First-principles data

AM05 gives gamma''-NbNi3 [I4/mmm, No. 139] an average DOS within approximately ±0.2 eV of the Fermi level of 0.427 states/eV per atom and an average v_F of 3.951 10⁵ m/s.
r2SCAN gives cubic Co4CuIn intermetallic [F-43m, No. 216] (all spins aligned parallel) an average DOS within approximately ±0.2 eV of the Fermi level of 0.925 states/eV per atom, a spin polarization ratio near the Fermi energy of -56.51 % and a highest spin moment of any atom of 1.918 μ_B.
AM05 gives Hf2Ti4AuSb [Pm] an average DOS within approximately ±0.2 eV of the Fermi level of 0.788 states/eV per atom.
PBEsol predicts that tetragonal YCu2AlGa intermetallic [I4mm, No. 107] (under an applied pressure of 5 GPa) has an average DOS within approximately ±0.2 eV of the Fermi level of 0.507 states/eV per atom.